Calculated properties

crystal & symmetry & system & theory & remark & surface energy [J/m²] \\
\hline
(112)-oriented orthorhombic Fe$_{3}$Al$_{2}$Si$_{4}$ surface & Cmcm & no spin & r2SCAN meta-GGA & - & 2.02 \\
(111)-oriented cubic CaY$_{2}$O$_{4}$ surface & Fd-3m & - & r2SCAN meta-GGA & - & 1.56 \\
Sr2PbO4 & Pbam & (111) surface & r2SCAN+rVV10 & - & 0.98 \\
MoCoAs & Pnma & (100) surface & r2SCAN meta-GGA & - & 1.62 \\
(130)-oriented orthorhombic Nb$_{3}$GaSi surface & Cmmm & - & r2SCAN meta-GGA & - & 2.62 \\
(113)-oriented tetragonal Au$_{2}$RhIn surface & P4/mmm & - & r2SCAN meta-GGA & perhaps lowered by a distortion & 1.13 \\
BeTe & F-43m & (110) surface & r2SCAN+rVV10 & - & 0.59 \\
(101)-oriented orthorhombic YVFe$_{11}$ surface & Imm2 & - & r2SCAN meta-GGA & - & 2.20 \\